We ran HSE06 (partly with r²SCAN force constants) + T-matrix and Boltzmann transport on W on Si's site in 4H-SiC (P63mc) (4H polytype, quasi-cubic (k) Si site, neutral, 2 unpaired electrons, averaged over directions) (remark: the same calculation in r2SCAN missed its lab check; leaves out scattering by the defect's spin or reorientation; from a small supercell, whose images affect the defect strongly) and found that its defect concentration at which κ_latt(300 K) is 10% below its defect-free value is 9.3e+17 cm⁻³ and its defect concentration at which κ_latt(300 K) is 50% below its defect-free value is 2.8e+19 cm⁻³. We ran HSE06 (partly with r²SCAN force constants) + T-matrix and Boltzmann transport on magnesium at an interstitial site in GaInZnO4 (R3m, #160) (ordered model, charge +2, no free-carrier scattering, averaged over directions) (remark: the same calculation in r2SCAN missed its lab check on dopants that give free carriers; the defect's scattering is probably a little low; the real, disordered material conducts heat much less well) and found that its defect concentration at which κ_latt(300 K) is 10% below its defect-free value is 3.2e+19 cm⁻³ and its defect concentration at which κ_latt(300 K) is 50% below its defect-free value is 8e+20 cm⁻³.